DFT results

Crystal & Space group & Theory & Result \\
\hline
monoclinic silver indium tungsten oxide (AgInW2O8) & #13 & r2SCAN meta-GGA & electron density-of-states effective mass 6.3 m_e; effective density of states for electrons at T = 300 K 4e+20 per cm³; energy separation to the next conduction band 0.07 eV; effective mass of a hole (m*_h) 9.2 m_e; hole DOS mass m_dh 9.6 m_e; VB effective density of states at 300 K 7.4e+20 per cm³ \\
orthorhombic Sn3NiSr2 & #69 & r2SCAN meta-GGA & Sr 4d partial density of states at the Fermi level per eV per Sr atom 0.36; Ni 3d partial density of states at the Fermi level per eV per Ni atom 0.75; Sn 5s partial density of states at the Fermi level per eV per Sn atom 0.013; Sn 5p partial density of states at the Fermi level per eV per Sn atom 0.41 \\